DFT results

formula & case & functional & remark & oxygen-17 quadrupolar coupling C_Q [MHz] & asymmetry η$_Q$ of the quadrupole coupling tensor \\
\hline
a-InGaZnO$_4$ & O atom (bonded to 3 In and 1 Zn; 3.75 Å from the defect) at interstitial H (charge +1; as a hydroxyl; nearest metals In at 2.5 Å, In at 2.7 Å, In at 2.7 Å, Ga at 2.7 Å and Ga at 2.8 Å) & r2SCAN & such values missed their lab check; a learned potential made the glass & -2.07 & 0.58 \\